Formula	Space group	Case	Method	Remark	Result
WN	Pm-3m	H trapped at a vacancy of W, H next to 3 W, host N displaced off the lattice sites, including the vacancy's formation, H taken from H2 gas, removed W referred to the pure element	r²SCAN+rVV10 on rescaled r²SCAN geometries	not checked against measurements	E_sol (no ZPE) 3.59 eV; ZPE-corrected solution energy (ZPE from r2SCAN) 3.64 eV
aqueous equilibrium [Fe(C2H9N2)(OH)(H2O)4]³⁺ ⇌ [Fe(C2H8N2)(OH)(H2O)3]²⁺ + H2O + H⁺	-	ligand, in any protonation state: ethylenediamine	PBE0-D3(BJ)/SMD//B3LYP-D4 with 12 explicit outer waters	the same calculation in ωB97M-V/SMD missed its lab check; the method's mean absolute error on like measurements is 2.2 log units	ionisation constant pKa at 25 °C 1.1
gas-phase reaction Te(NHtBu)2 → Te(NH2)(NHtBu) + Me2C=CH2	-	-	ωB97M-V//PBE0-D3(BJ)	not checked against measurements	reaction enthalpy at 298 K 70.0 kJ/mol; Gibbs free energy of reaction at 298 K and 1 bar 11 kJ/mol; Gibbs free energy of reaction at 500 K and 1 bar -30 kJ/mol; Gibbs free energy of reaction at 700 K and 1 bar -71 kJ/mol
the gas-phase dissociative ionization e⁻ + Al(MeCp)Me → AlMe⁺ + MeCp + 2 e⁻	-	-	ωB97M-V//ωB97X-D3(BJ)	not checked against measurements	thermodynamic threshold energy at 0 K 9.58 eV
phi-AgIn₂	-	-	TASK	not checked against measurements	G/A (ballistic) across (001) 0.793 ×10¹⁵ S/m²; G/A (ballistic) across (100) 0.799 ×10¹⁵ S/m²; G/A (ballistic) across (110) 0.737 ×10¹⁵ S/m²; G/A (ballistic) across (101) 0.765 ×10¹⁵ S/m²; G/A (ballistic) across (111) 0.782 ×10¹⁵ S/m²; mean ballistic G/A, averaged over all planes 0.778 ×10¹⁵ S/m²
surface-bound CO on the mixed Ni/Si-terminated (111) plane of NiSi	-	periodic surface cell of 1.16 square nanometres	rev-vdW-DF2	-	φ (coverage 0.9 nm⁻²) 5.08 eV; mean Bader partial charge summed over each adsorbate, at 0.9 adsorbates per square nanometer -2.22 e; φ (coverage 3.5 nm⁻²) 5.30 eV; mean Bader partial charge summed over each adsorbate, at 3.5 adsorbates per square nanometer -1.70 e; φ (coverage 5.2 nm⁻²) 5.24 eV; mean Bader partial charge summed over each adsorbate, at 5.2 adsorbates per square nanometer -1.20 e
gaseous Re(O)Me	-	name: methyloxorhenium	PBE0-D3(BJ)//ωB97X-D3(BJ)	the singlet is spin-contaminated, so the true gap is probably about twice this	singlet–triplet splitting ΔEST (singlet minus triplet, no ZPE) 0.28 eV
bare Ru(0001) surface	-	tetrakis(dimethylamido)hafnium adsorbed on a full inhibitor layer of benzotriazole (bound by benzotriazole → C6H5N3*; 1.9 per nm²), 1.57 nm² slab cell, gas phase at 10 Pa	transition-state theory on r²SCAN+rVV10	not checked against measurements; with estimated vibrations	log10 θeq of the intact molecule at 250 °C, neglecting reactions -5.2
Si-substituted Pca2₁ HfO₂, 6.25% of cation sites	-	epitaxially strained to the (111) plane of the polar phase at -2% biaxial strain, in its own lowest-energy orientation, single Hf₃₀Si₂O₆₄ SQS	GGA-PBEsol	not checked against measurements	smallest of the three pseudocubic lattice parameters 4.953 Å; median of the three pseudocubic lattice parameters 4.981 Å; max(apc, bpc, cpc) 5.242 Å
low-density a-InGaZnO₄ model with ρ = 5.53 g·cm⁻³	-	Ga atom (with a share of the trapped electrons; neighbours O at 1.87, 1.87 and 1.88 Å; nearest metal In at 2.60 Å; 3.42 Å from the defect) at interstitial H (charge -1; as a hydroxyl; nearest metals Zn at 2.3 Å, In at 2.6 Å, Zn at 2.9 Å, In at 2.9 Å and Ga at 2.9 Å)	r²SCAN ΔSCF	not checked against measurements; a learned potential made the glass; metals trap two of the electrons, and in HSE06 such forms are almost never as stable as charge +1; without the cell's charged background, about 0.2 eV higher per unit of positive charge	gallium 2p core-level binding energy minus its mean value in the film without defects -0.29 eV
amorphous mixed oxide of indium, gallium and zinc in the atomic proportions 3:1:1	-	O atom (neighbours Ga at 1.86 Å (which has 5 O), Ga at 1.90 Å (4 O), In at 2.05 Å (5 O); 2.48 Å from the defect) at an O vacancy holding one H (charge +1; as H on metal; the missing O was bonded to 3 In and 1 Ga; nearest metals Ga at 1.7 Å, In at 2.3 Å, In at 2.6 Å, In at 2.7 Å and In at 3.3 Å)	LAK ΔSCF on r²SCAN geometries	not checked against measurements; a learned potential made the glass; without the cell's charged background, about 0.2 eV higher per unit of positive charge	oxygen 1s core-level binding energy minus its mean value in the film without defects -0.04 eV
hydrogen adatom on bromine-precovered molybdenum (110) (3.6 × 10¹⁴ Br atoms/cm²)	-	periodic surface cell of 1.12 square nanometres	rev-vdW-DF2	this method missed its lab check on clean surfaces	energy of formation from H₂(g) -0.67 eV; shift in adsorption energy vs. the clean surface (positive if weaker) 0.03 eV
the 180° domain wall on (21-30) in wurtzite InN	-	an IDB* with a kink every 2½ cells, whose step moves those kinks	r²SCAN+rVV10	this method missed its lab check; one structure has almost no gap	excess thickness due to the domain wall 7 pm
unsupported (111) nanosheet comprising 4 cationic layers of orthorhombic Pca21-ZrO₂	-	polar along c, both faces bare	r²SCAN+rVV10	not checked against measurements	mean cation–O bond length for 2-coordinate O on the negatively polarized surface 2.00 Å; mean net atomic charge from Bader analysis for oxygen bonded to 2 cations on the face at the negative end of the polarisation -1.25 e; mean cation–O bond length for 3-coordinate O on the negatively polarized surface 2.15 Å; mean net atomic charge from Bader analysis for oxygen bonded to 3 cations on the face at the negative end of the polarisation -1.34 e; mean cation–O bond length for 4-coordinate O on the negatively polarized surface 2.21 Å; mean net atomic charge from Bader analysis for oxygen bonded to 4 cations on the face at the negative end of the polarisation -1.34 e
gas-phase reaction AsH2 → AsH + H	-	-	a collision-limit estimate on CCSD(T)//PBE0-D3(BJ)	not checked against measurements	upper limit of log10 k∞ (k∞ in s⁻¹) at 200 °C -16.0; upper limit of log10 k∞ (k∞ in s⁻¹) at 300 °C -10.5; upper limit of log10 k∞ (k∞ in s⁻¹) at 400 °C -6.6
w-AlN with 25% Y on the cation sublattice, ordered as complete columns parallel to c	-	free of stress, Al₃₆Y₁₂N₄₈ per cell, coherent 180° polarization switching through the hexagonal layered form	HSE06 on r²SCAN+rVV10 geometries	-	computed E_gap (at the transition state) 2.5 eV